Calculated properties

| compound | symmetry | functional | remark | calculated band gap [eV] | experiment |
|---|---|---|---|---|---|
| ZrTi2O6 | P42/mnm | DD-r²SCANH with spin-orbit coupling | - | 4.0 | - |
| RbTmW2O8 (rubidium thulium double tungstate) | P-3m1, trigonal | DFT-HSE06 | 4f levels left out | 6.3 | - |
| LaRhIn | P-62m, hexagonal | r²SCANh | - | 0.0 | - |
| thio-LISICON Li4GeS4 | - | DFT-HSE06 | - | 3.6 | band gap = 4.13 eV (orthorhombic) |
| Ta2Ni3S8 | Pbam | DFT-HSE06 | - | 1.1 | - |
| LiIn5S8 | F-43m, cubic | DD-r²SCANH with spin-orbit coupling | - | 2.1 | - |
| HfNbSi | P4/nmm, tetragonal | DFT-r2SCAN | - | 0.0 | - |
| NaGdO2 | R-3m, rhombohedral | DFT-HSE06 | - | 5.6 | - |